Calculated properties

We ran r2SCAN on beta-NaBH4 (P4_2/nmc) and found that its wavenumber of the highest-lying longitudinal polar phonon is 2458 cm-1. When electrons in the conduction band of Cu2 Se2 Sn1 Te2 Zn1 (C2) is calculated with r2SCAN + spin-orbit coupling (remark: The undoped crystal's own electrons and holes change the coefficient by 10 μV/K or more up to 10¹⁹ per cm³ at 300 K, up to 10¹⁹ at 600 K and up to 10²⁰ at 900 K, and the second set's often at heavier doping and lower temperature too. Those values hang on the gap, and on giving electrons and holes the same relaxation time. r2SCAN usually makes a gap too narrow. HSE06 gives these bands a gap of 0.50 eV), the maximum S²σ/τ at 300 K is 4.5 ×10¹⁰ W/(m K² s), the maximum S²σ/τ at 600 K is 12 ×10¹⁰ W/(m K² s) and the maximum S²σ/τ at 900 K is 20 ×10¹⁰ W/(m K² s). When the potassium iron fluoride K2FeF5 (C2/m) is calculated with r2SCAN+U (remark: without LO-TO splitting), the top zone-centre optical mode is 555 cm-1. We ran r2SCAN on 8H-ZnS (P6_3mc) and found that its a-axis thermal pressure coefficient at 300 K is 1.6 MPa/K, its temperature derivative of thermal pressure in the b direction at 300 K is 1.6 MPa/K and its thermal pressure slope ∂Pth/∂T along c at 300 K is 1.6 MPa/K.